cubic AlMo3 (space group Pm-3n), gold-for-molybdenum substitution (AuMo), chemical-potential range limited by precipitation of the pure elements or by vacancies forming spontaneously, without other compounds as competing phases by RPBE on r2SCAN geometries (remark: not checked against measurements) => dissolution energy of Au from bulk Au (Mo-rich) 1.73 eV, dissolution energy of Au from bulk Au (Al-rich) 1.42 eV
hexagonal AlTi2N (space group P63/mmc), calcium-for-aluminum substitution (CaAl) by RPBE on r2SCAN geometries (remark: not checked against measurements) => dissolution energy of Ca with elemental bulk Ca and Al as reference states 2.88 eV
Sb interstitial in a-Pd80Si20, relaxed from the largest voids, site-averaged by DFT (r2SCAN) (remark: not checked against measurements; a learned potential made the glass) => insertion energy relative to bulk Sb -0.24 eV, dissolution energy at the saddle point of the lowest-barrier hop, relative to bulk Sb 0.64 eV
Ta5N6 (space group P63/mcm), Zr on Ta's site, the lowest of the inequivalent sites by optB86b-vdW on r2SCAN geometries (remark: not checked against measurements) => dissolution energy of Zr with elemental bulk Zr and Ta as reference states -1.66 eV
trigonal tantalum hemicarbide (space group P-3m1), gallium-for-carbon substitution (GaC) by PBEsol on r2SCAN geometries (remark: not checked against measurements) => heat of solution of gallium (references: bulk Ga, diamond-phase carbon) 5.58 eV
single Mo impurity atom in densified SiO2 glass, total cell charge 0, mean over cells of the lowest-energy site by DFT (r2SCAN) (remark: not checked against measurements; the glass is a bond-switching model) => insertion energy relative to bulk Mo 4.57 eV, insertion energy relative to an isolated Mo atom -1.04 eV
RhSi (space group Pnma), Mn on Rh's site, rich limits set by the pure elements or spontaneous vacancies, ignoring other compounds by PBEsol on r2SCAN geometries (remark: not checked against measurements) => dissolution energy of Mn from bulk Mn (Rh-rich) 1.36 eV, dissolution energy of Mn from bulk Mn (Si-rich) -0.41 eV
hexagonal niobium disilicide (space group P6222), rhodium-for-niobium substitution (RhNb), chemical-potential range limited by precipitation of the pure elements or by vacancies forming spontaneously, without other compounds as competing phases by PBEsol on r2SCAN geometries (remark: not checked against measurements) => dissolution energy of Rh from bulk Rh (Nb-rich) 0.93 eV, dissolution energy of Rh from bulk Rh (Si-rich) -1.05 eV
Fe interstitial in a-HfO2, total cell charge 0, mean over cells of the lowest-energy site by PBEsol on r2SCAN geometries (remark: not checked against measurements; a learned potential made the glass; charge or spin leaves the guest in some cells; the glass settled further in some cells) => insertion energy relative to bulk Fe 2.43 eV, insertion energy relative to an isolated Fe atom -3.23 eV
Rh interstitial in a-Ta4N5, relaxed from the largest voids, site-averaged by DFT (r2SCAN) (remark: not checked against measurements; a learned potential made the glass; an estimate, as the glass settled further at some sites; the glass settled further at some sites) => insertion energy relative to bulk Rh 0.31 eV
trigonal divanadium nitride (space group P-31m), hafnium-for-vanadium substitution (Hf_V), chemical-potential range limited by precipitation of the pure elements or by vacancies forming spontaneously, without other compounds as competing phases by PBEsol on r2SCAN geometries (remark: not checked against measurements) => dissolution energy of Hf from bulk Hf (V-rich) 0.41 eV, dissolution energy of Hf from bulk Hf (N-rich) -1.28 eV
cubic trinickel silicide (space group Pm-3m), gallium-for-silicon substitution (GaSi) by RPBE on r2SCAN geometries (remark: not checked against measurements) => dissolution energy of Ga with elemental bulk Ga and Si as reference states 0.58 eV